Computed values

Ta segregated to the coincidence interface between Cu(111) and C-terminated 3C-SiC(-1-1-1), most stable site, one solute atom per 0.72 nm², matched at 13:9 surface cells, rotated by 13.9°, SiC strained by -1.4% and -1.4%
functional: r2SCAN
remark: an idealized interface, with no sites tried inside the SiC
nearest C neighbor distance of the Ta solute: 2.17 angstrom
nearest Cu neighbor distance of the Ta solute: 2.57 angstrom
nearest Si neighbor distance of the Ta solute: 2.71 angstrom
Ta solute charge from Bader analysis: 1.72 e
Hirshfeld magnetic moment on the Ta solute atom: 0.00 μ_B
Voronoi volume of the Ta solute: 11.6 Å^3